Formula, Space group, Case, Theory, Remark, Result
phenacite-type Ge₃N₄, -, "C(N) defect (site 2 of 2), 12.5% C doping", r²SCAN, doubtful, net spin moment of the cell 0.111 μB; largest spin moment on one atom 0.058 μB
HfO₆Sr₂Ti, I4/m, "N(O) defect (6-fold site), 16.7% N doping", GGA-PBE, -, net spin moment of the cell 1 μB; largest spin moment on one atom 0.483 μB
O₆PbSrTi₂, P4mm, "Cl(O) defect (4-fold site), 8.33% Cl doping", GGA-PBEsol, "doubtful: the moment doesn't fit the electron count, so bands are partly filled on this k-mesh", net spin moment of the cell 0.875 μB; largest spin moment on one atom 0.340 μB
spinel CdGa2O4, Fd-3m, "N substituting for O, 12.5% N", GGA-PBEsol, -, net spin moment of the cell 1 μB; largest spin moment on one atom 0.403 μB
Al₃As₂P, P3m1, "Fe(Al) defect (next to 3 As and 1 P), on 1 of 12 sublattice sites", r²SCAN, -, net spin moment of the cell 4.999 μB; largest spin moment on one atom 3.630 μB
ordered Ge₁.₅Si₁.₅N₄, C2, "neutral V(Ge) defect (site 1 of 2), calculated in a cell of 28 atoms", GGA-PBE, -, net spin moment of the cell 4 μB
CdHg₂SeTe₂, P3m1, "neutral V(Hg) defect (next to 1 Se and 3 Te), calculated in a cell of 24 atoms", HSE06+D3(BJ), doubtful, net spin moment of the cell 0.500 μB; largest spin moment on one atom 0.109 μB
MoS₃SeW, P3m1, "neutral V(Mo) defect (next to 6 S), calculated in a cell of 36 atoms", PBE+D3(BJ), "doubtful: the moment doesn't fit the electron count, so bands are partly filled on this k-mesh", net spin moment of the cell 1.361 μB; largest spin moment on one atom 0.140 μB
GaN₃Y₂, P3m1, "C(N) defect (next to 4 Y), on 1 of 12 sublattice sites", GGA-PBE, -, net spin moment of the cell 1 μB; largest spin moment on one atom 0.470 μB
CdSe₃Zn₂, P3m1, "In(Cd) defect (site 2 of 2), on 1 of 6 sublattice sites", HSE, doubtful, net spin moment of the cell 0.500 μB; largest spin moment on one atom 0.105 μB
Al₃N₈Ta₃, Pm, "neutral V(N) defect (site 8 of 8), calculated in a cell of 42 atoms", vdW-DF, -, net spin moment of the cell 0.957 μB; largest spin moment on one atom 0.196 μB
molybdenite (MoS₂), P6₃/mmc, "Bi(S) defect, on 1 of 16 sublattice sites", PBE+D3(BJ), -, net spin moment of the cell 0.958 μB; largest spin moment on one atom 0.149 μB